Formula	System	Method	Remark	Result
amorphous SiO2 with 4.1 Si-CH3 per nm²	etch step (*O)3Si(CH3) + HF(g) + H2O(g) → (*O)2SiF(CH3) + *OH + H2O(g) (HF breaking the Si-O back bond, with H2O as the proton's relay), at the Si that starts bonded to O at 1.61, O at 1.64, O at 1.66 and C at 1.84 Å, whose 1.66 Å bond breaks, 1.45 nm² cell	r2SCAN+rVV10	one patch of a glass that a learned potential made; one site of one small amorphous model	ZPE(TS) − ZPE(adsorbed reactant) -0.03 eV; ZPE correction to the transition-state energy relative to the separated reactants 0.14 eV; ZPE correction to the coadsorption energy of both molecules before reaction 0.17 eV
clean silicon (001) 2×1 surface with one germanium atom in the nearest like top-layer site not bonded to the site	reaction SiH3CH3(g) → SiH2CH3* + H* (dissociative adsorption) at the two atoms of one dimer (bare Si and bare Si), surface supercell of 2.36 nm²	r2SCAN+rVV10	-	zero-point correction to Ea from the adsorbed state -0.02 eV; zero-point energy correction to the transition-state energy relative to the separated reactants 0.01 eV; zero-point correction to E_ads before reaction 0.03 eV; ZPE contribution to the overall reaction energy, from the separated reactants to the product 0.04 eV
dimerized Si(100)-(2×1) with one terminal Si-F bond per dimer atom	etch step (*Si)CF3 + HF(g) → *SiF + CHF3(g) (HF breaking the last C-Si back bond; once the site has reacted with 2 F2; C in place of the reacting Si atom), in-plane cell area of 1.18 nm²	r2SCAN+rVV10	-	ZPE(TS) − ZPE(adsorbed reactant) -0.11 eV; ZPE correction to the transition-state energy relative to the separated reactants -0.05 eV; ΔZPE for reactant adsorption 0.06 eV
otherwise hydrogen-covered germanium (110) surface	reaction SiCl4(g) → SiCl3* + Cl* (dissociative adsorption) at two bonded surface atoms (bare Ge and bare Ge), surface supercell of 1.36 nm²	r2SCAN+rVV10	-	zero-point correction to Ea from the adsorbed state 0.00 eV; zero-point energy correction to the transition-state energy relative to the separated reactants 0.01 eV; zero-point correction to E_ads before reaction 0.01 eV; ZPE contribution to the overall reaction energy, from the separated reactants to the product 0.03 eV